We ran r2SCAN+U+rVV10 on Cu2MnCl5 (Cm, No. 8) and found that its ⟨V_Bader⟩(Cu) is 13.2 Å3, its ⟨V_Bader⟩(Mn) is 11.8 Å3 and its ⟨V_Bader⟩(Cl) is 28.3 Å3.

We ran r2SCAN+rVV10 on Sr3GeO (Imma, No. 74) and found that its ⟨V_Bader⟩(Sr) is 20.2 Å3, its ⟨V_Bader⟩(Ge) is 50.2 Å3 and its ⟨V_Bader⟩(O) is 16.2 Å3.

We ran r2SCAN+rVV10 on Y5CTe4 (I4, No. 79) and found that its ⟨V_Bader⟩(Y) is 16.8 Å3, its ⟨V_Bader⟩(C) is 24.3 Å3 and its ⟨V_Bader⟩(Te) is 39.5 Å3.

We ran DFT (r2SCAN) on Pt3Sn2Sb (Cmcm, No. 63) and found that its ⟨V_Bader⟩(Pt) is 21.8 Å3, its ⟨V_Bader⟩(Sn) is 18.5 Å3 and its ⟨V_Bader⟩(Sb) is 20.4 Å3.

We ran r2SCAN+rVV10 on La2YbSe4 (I-42d, No. 122) and found that its ⟨V_Bader⟩(La) is 21.1 Å3, its ⟨V_Bader⟩(Yb) is 16.7 Å3 and its ⟨V_Bader⟩(Se) is 30.3 Å3.

We ran DFT (r2SCAN) on KYb(BH4)4 (C2/c) and found that its ⟨V_Bader⟩(K) is 22.1 Å3, its ⟨V_Bader⟩(Yb) is 13.3 Å3, its ⟨V_Bader⟩(B) is 3.9 Å3 and its ⟨V_Bader⟩(H) is 11.2 Å3.

We ran DFT (r2SCAN) on Ca2Ir4GaGe3 (P-4m2, No. 115) and found that its ⟨V_Bader⟩(Ca) is 13.0 Å3, its ⟨V_Bader⟩(Ir) is 23.5 Å3, its ⟨V_Bader⟩(Ga) is 13.5 Å3 and its ⟨V_Bader⟩(Ge) is 15.2 Å3.

We ran r2SCAN+U on BaLaCrTiO6 (F-43m) and found that its ⟨V_Bader⟩(Ba) is 19.4 Å3, its ⟨V_Bader⟩(La) is 18.3 Å3, its ⟨V_Bader⟩(Cr) is 7.3 Å3, its ⟨V_Bader⟩(Ti) is 6.6 Å3 and its ⟨V_Bader⟩(O) is 11.8 Å3.

We ran DFT (r2SCAN) on Ba2Au6InGe (C2/m, No. 12) and found that its ⟨V_Bader⟩(Ba) is 28.1 Å3, its ⟨V_Bader⟩(Au) is 27.3 Å3, its ⟨V_Bader⟩(In) is 21.0 Å3 and its ⟨V_Bader⟩(Ge) is 17.7 Å3.

When MgNi2Zn3 (P6/mmm) is calculated with DFT (r2SCAN), the ⟨V_Bader⟩(Mg) is 6.8 Å3, the ⟨V_Bader⟩(Ni) is 16.3 Å3 and the ⟨V_Bader⟩(Zn) is 15.4 Å3.

When YPd5P2 (Immm, No. 71) is calculated with DFT (r2SCAN), the ⟨V_Bader⟩(Y) is 15.4 Å3, the ⟨V_Bader⟩(Pd) is 16.9 Å3 and the ⟨V_Bader⟩(P) is 14.9 Å3.

We ran DFT (r2SCAN) on Ir3Pt (P4/mmm, No. 123) and found that its ⟨V_Bader⟩(Ir) is 14.3 Å3 and its ⟨V_Bader⟩(Pt) is 15.1 Å3.

We ran DFT (r2SCAN) on Sr3Ca2Cu (Immm, No. 71) and found that its ⟨V_Bader⟩(Sr) is 31.6 Å3, its ⟨V_Bader⟩(Ca) is 61.1 Å3 and its ⟨V_Bader⟩(Cu) is 48.7 Å3.

When ordered Cs0.5Na0.5Au (Pnma, No. 62) is calculated with DFT (r2SCAN), the ⟨V_Bader⟩(Cs) is 37.9 Å3, the ⟨V_Bader⟩(Na) is 10.7 Å3 and the ⟨V_Bader⟩(Au) is 40.1 Å3.

We ran DFT (r2SCAN) on Ni3CuZn4 (I4/mmm, No. 139) and found that its ⟨V_Bader⟩(Ni) is 12.2 Å3, its ⟨V_Bader⟩(Cu) is 12.1 Å3 and its ⟨V_Bader⟩(Zn) is 11.4 Å3.

We ran DFT (r2SCAN) on CePdSb (P63/mmc) and found that its ⟨V_Bader⟩(Ce) is 21.8 Å3, its ⟨V_Bader⟩(Pd) is 23.4 Å3 and its ⟨V_Bader⟩(Sb) is 29.4 Å3.

We ran DFT (r2SCAN) on Mg2CrTiN4 (P2/m, No. 10) and found that its ⟨V_Bader⟩(Mg) is 4.5 Å3, its ⟨V_Bader⟩(Cr) is 7.5 Å3, its ⟨V_Bader⟩(Ti) is 7.1 Å3 and its ⟨V_Bader⟩(N) is 13.0 Å3.

We ran DFT (r2SCAN) on Y2FeIn (P4/mmm) and found that its ⟨V_Bader⟩(Y) is 17.7 Å3, its ⟨V_Bader⟩(Fe) is 26.9 Å3 and its ⟨V_Bader⟩(In) is 33.8 Å3.

We ran DFT (r2SCAN) on Bi2CuSbO6 (P21/c) and found that its ⟨V_Bader⟩(Bi) is 17.7 Å3, its ⟨V_Bader⟩(Cu) is 13.8 Å3, its ⟨V_Bader⟩(Sb) is 9.0 Å3 and its ⟨V_Bader⟩(O) is 13.1 Å3.

We ran r2SCAN+rVV10 on Pd2VTe6 (C2/m, No. 12) and found that its ⟨V_Bader⟩(Pd) is 18.0 Å3, its ⟨V_Bader⟩(V) is 12.1 Å3 and its ⟨V_Bader⟩(Te) is 30.2 Å3.

We ran r2SCAN+rVV10 on CH6ClNO (Pbcm, No. 57) and found that its ⟨V_Bader⟩(C) is 9.6 Å3, its ⟨V_Bader⟩(H) is 4.4 Å3, its ⟨V_Bader⟩(O) is 15.3 Å3, its ⟨V_Bader⟩(N) is 9.4 Å3 and its ⟨V_Bader⟩(Cl) is 35.4 Å3.

When Mg3ZnAl (C2/m, No. 12) is calculated with DFT (r2SCAN), the ⟨V_Bader⟩(Mg) is 8.6 Å3, the ⟨V_Bader⟩(Zn) is 33.6 Å3 and the ⟨V_Bader⟩(Al) is 40.0 Å3.

We ran DFT (r2SCAN) on ZrNiGe (Pnma, No. 62) and found that its ⟨V_Bader⟩(Zr) is 14.0 Å3, its ⟨V_Bader⟩(Ni) is 13.9 Å3 and its ⟨V_Bader⟩(Ge) is 18.7 Å3.

We ran DFT (r2SCAN) on CuCo5S8 (F-43m, No. 216) and found that its ⟨V_Bader⟩(Cu) is 13.2 Å3, its ⟨V_Bader⟩(Co) is 9.7 Å3 and its ⟨V_Bader⟩(S) is 18.5 Å3.